monoclinic As<sub>2</sub>BiPd (space group C2/m) | r2SCAN meta-GGA | width of hyperbolic range 0.00 eV | mean interband ε2 from 800 to 2500 nm 30
hexagonal Sn<sub>3</sub>Ti<sub>5</sub>Zr (space group P6<sub>3</sub>/mcm) | r2SCAN meta-GGA | mean Bader charge (Zr) 0.72 e | mean Bader charge (Ti) 0.80 e | mean Bader charge (Sn) -1.58 e
Mg6AuZn2 (space group P-3m1) | r2SCAN meta-GGA | width of hyperbolic range 0.00 eV | mean interband ε2 from 800 to 2500 nm 69
Eu3VO6 (space group Cmc21) | r2SCAN meta-GGA | calculated band gap 0.00 eV